{"compound": "SrPt2SiGe", "space_group": "I4mm, No. 107", "method": "DFT (PBEsol)", "density [g/cm³]": 10.19, "mean distance to the nearest neighbour [Å]": 2.624, "lattice constant a [Å]": 4.309, "lattice constant c [Å]": 10.16, "mean distance from the Pt site to its 4 nearest neighbours [Å]": 2.484}
{"compound": "Pd3Ni3Cd2", "space_group": "Pmmm, No. 47", "method": "r2SCAN meta-GGA", "density [g/cm³]": 10.40, "mean distance to the nearest neighbour [Å]": 2.682, "lattice constant a [Å]": 3.909, "lattice constant b [Å]": 3.920, "lattice constant c [Å]": 7.502, "mean distance from the Pd site to its 12 nearest neighbours [Å]": 2.739}
{"compound": "La3In4Ge2", "space_group": "C2/m", "method": "r2SCAN meta-GGA", "density [g/cm³]": 6.756, "mean distance to the nearest neighbour [Å]": 2.876, "lattice constant a [Å]": 12.26, "lattice constant b [Å]": 4.539, "lattice constant c [Å]": 9.156, "β of the conventional cell [°]": 99.77}
{"compound": "MoWSi4", "space_group": "P4/nmm, No. 129", "method": "r2SCAN meta-GGA", "density [g/cm³]": 8.095, "mean distance to the nearest neighbour [Å]": 2.586, "lattice constant a [Å]": 3.209, "lattice constant c [Å]": 15.62, "mean distance from the Mo site to its 10 nearest neighbours [Å]": 2.610}
{"compound": "Ta7Ni", "space_group": "Im-3m, No. 229", "system": "(110) plane strained biaxially by +1.5%", "method": "r2SCAN meta-GGA", "density [g/cm³]": 15.92, "mean distance to the nearest neighbour [Å]": 2.791, "shortest distance from Ta to its first shell of neighbours [Å]": 2.791, "longest distance from Ta to its first shell of neighbours [Å]": 2.852, "strain normal to the (110) plane [%]": -1.816}
{"compound": "Ir2Co8NiRh", "space_group": "C2", "method": "DFT (PBEsol)", "density [g/cm³]": 12.36, "mean distance to the nearest neighbour [Å]": 2.480, "lattice constant a [Å]": 8.360, "lattice constant b [Å]": 7.577, "lattice constant c [Å]": 4.383, "β of the conventional cell [°]": 100.1}
{"compound": "tin dioxide", "space_group": "P-3m1, No. 164", "method": "r2SCAN+D3(BJ)", "density [g/cm³]": 6.280, "mean distance to the nearest neighbour [Å]": 2.094, "lattice constant a [Å]": 3.196, "lattice constant c [Å]": 4.506, "mean distance from the O site to its 3 nearest neighbours [Å]": 2.094, "experimental value": "SnO2 (cassiterite, P42/mnm): density 7 g/cm³ (synthetic)"}
{"compound": "In3As2Sb", "space_group": "P31m, No. 157", "method": "r2SCAN meta-GGA", "density [g/cm³]": 5.557, "mean distance to the nearest neighbour [Å]": 2.675, "lattice constant a [Å]": 7.648, "lattice constant c [Å]": 7.268, "mean distance from the In site to its 4 nearest neighbours [Å]": 2.713}